Simulation summary

When orthorhombic CsHg2AlTe4 (No. 23) is calculated with GGA-PBEsol, the wavenumber of the lowest-lying optical phonon at the Brillouin zone centre (negative if imaginary) is 13.53 cm-1.
We ran GGA-PBEsol on cubic NaSrTiNbO6 (No. 216) and found that its wavenumber of the lowest-lying optical phonon at the Brillouin zone centre (negative if imaginary) is -115.4 cm-1, its one-third of the trace of the high-frequency dielectric tensor is 6.239, its directionally averaged long-wavelength refractive index is 2.498 and its linear birefringence (e-ray index minus o-ray index) is 0.000.
We ran MACE-MPA-0 (machine-learned potential) on RhPd4Zn5 (P4/mmm) and found that its wavenumber of the lowest-lying optical phonon at the Brillouin zone centre (negative if imaginary) is 58.25 cm-1.
When orthorhombic CoNiInSb (No. 51) is calculated with GGA-PBEsol, the wavenumber of the lowest-lying optical phonon at the Brillouin zone centre (negative if imaginary) is 64.30 cm-1.
When trigonal NiPd2In3 (No. 156) is calculated with SevenNet-l3i5 (machine-learned potential), the wavenumber of the lowest-lying optical phonon at the Brillouin zone centre (negative if imaginary) is 36.06 cm-1.
When Cs2CeCl6 (Fm-3m) is calculated with GGA-PBEsol, the wavenumber of the lowest-lying optical phonon at the Brillouin zone centre (negative if imaginary) is 25.54 cm-1, the one-third of the trace of the high-frequency dielectric tensor is 3.167, the directionally averaged long-wavelength refractive index is 1.780 and the linear birefringence (e-ray index minus o-ray index) is 0.000.
When Ta2Ga3 (P-1) is calculated with PET-MAD-S 1.6 (machine-learned potential), the wavenumber of the lowest-lying optical phonon at the Brillouin zone centre (negative if imaginary) is 28.28 cm-1.
We ran PET-OMat-S (machine-learned potential) on orthorhombic Sc2Ir2Zn (No. 71) and found that its wavenumber of the lowest-lying optical phonon at the Brillouin zone centre (negative if imaginary) is 92.54 cm-1.
When orthorhombic FePdPtAu5 (No. 25) is calculated with GGA-PBEsol (remark: not the ground state), the wavenumber of the lowest-lying optical phonon at the Brillouin zone centre (negative if imaginary) is 54.77 cm-1.
We ran r²SCAN on tetragonal CrPt9Ag2 (No. 123) (remark: doubtful) and found that its wavenumber of the lowest-lying optical phonon at the Brillouin zone centre (negative if imaginary) is 51.05 cm-1.
We ran PET-OMAD-S (machine-learned potential) on trigonal VMo5N3 (No. 156) and found that its wavenumber of the lowest-lying optical phonon at the Brillouin zone centre (negative if imaginary) is 75.10 cm-1.
When hexagonal UHg2 (No. 191) ((0001) biaxial strain, ε = +1.2%) is calculated with GGA-PBEsol, the wavenumber of the lowest-lying optical phonon at the Brillouin zone centre (negative if imaginary) is 49.65 cm-1.